DFT results

SnCa₂O₄ (space group Pccn) by r2SCAN -> energy above hull 74 meV/atom, cohesive energy 5.34 eV/atom, density 4.60 g/cm³, formation energy with spin-orbit coupling -2.654 eV/atom
SnFeMgO₄ (space group Imma) by r2SCAN+U -> sizes of spin moments (with spin-orbit coupling, Fe) 3.48 μB
VCsO₃ (space group Pbcm) by r2SCAN -> elastic constant (C44) 18.8 GPa, elastic constant (C55) 10.9 GPa, elastic constant (C66) 12.3 GPa
CrTa₄ (space group I4/m) by r2SCAN -> absorption of a small sphere in water (400 to 700 nm) 12 μm²/μm³, absorption of a small sphere in water (700 to 1350 nm) 5.0 μm²/μm³
RhPaTiO6 (space group P42nm) by r2SCAN -> volume 12.1 Å³ per atom
CuYPbSe₂S (space group Cmcm) by r2SCAN shifted to the HSE06 gap with spin–orbit coupling -> refractive index at 589 nm (along a) 3.87, refractive index at 589 nm (along b) 3.69, refractive index at 589 nm (along c) 3.65
Ga₂Ni₂Mg (space group P4/mbm) by r2SCAN -> states at the Fermi level per eV per atom of its element (Ni 3d) 0.37, states at the Fermi level per eV per atom of its element (Ga 4s) 0.051, states at the Fermi level per eV per atom of its element (Ga 4p) 0.22
C₁₂H₄Cl₄S₄ (space group P2₁/c) by HSE06 -> calculated band gap 3.16 eV
Ga2AlAsSe3 (space group Cm) by r2SCAN+rVV10 -> distance to the next valence band 0.86 eV
Y₈SiBi₃Te₄ (space group R3̄m) by r2SCAN+rVV10 -> absorption of a small sphere in water (400 to 700 nm) 12 μm²/μm³, absorption of a small sphere in water (700 to 1350 nm) 10 μm²/μm³
Ba5SrO6 (space group C2/m) by r2SCAN -> elastic constant (C11) 130 GPa, elastic constant (C12) 50.9 GPa, elastic constant (C13) 52.9 GPa, elastic constant (C22) 129 GPa, elastic constant (C23) 52.7 GPa, elastic constant (C33) 127 GPa
SnSc₆Ge₂S₃ (space group C2/m) by r2SCAN -> mean interband ε2 from 800 to 2500 nm 18
PtZr₃C (space group Imma) by r2SCAN -> mean Bader charge (Zr) 1.66 e, mean Bader charge (Pt) -2.71 e, mean Bader charge (C) -2.27 e
K10SrSi12 (space group I-43m) by r2SCAN shifted to the HSE06 gap -> refractive index at long wavelengths 2.98, electronic permittivity 8.89, refractive index at 589 nm 4.00, onset of direct absorption at 1 per μm 1.79 eV, calculated onset above band gap 0.12 eV, onset of direct absorption at 10 per μm 1.97 eV
FeB2 (space group Pnma) by r2SCAN -> electron mass (along b) 0.78 m_e, electron mass (along c) 1.5 m_e, electron mass (along a) 2.2 m_e
V₂TaSb (space group P4₂/mmc) by r2SCAN -> permittivity at 633 nm (ε1) 4.2, permittivity at 633 nm (ε2) 32